{"compound": "Ag4TiSe4", "space_group": "I-42m", "system": "electrons", "method": "r²SCAN + spin-orbit coupling", "remark": "The undoped crystal's own electrons and holes change the coefficient by 10 μV/K or more up to 10¹⁸ per cm³ at 900 K, and the second set's often at heavier doping and lower temperature too. Those values hang on the gap, and on giving electrons and holes the same relaxation time. r2SCAN usually makes a gap too narrow. HSE06 gives these bands a gap of 1.92 eV", "thermopower at 900 K for a doping level of 1e+18 cm⁻³ [μV K⁻¹]": -652, "thermopower at 900 K for a doping level of 1e+19 cm⁻³ [μV K⁻¹]": -537, "thermopower at 900 K for a doping level of 1e+20 cm⁻³ [μV K⁻¹]": -341, "thermopower at 900 K for a doping level of 1e+21 cm⁻³ [μV K⁻¹]": -157}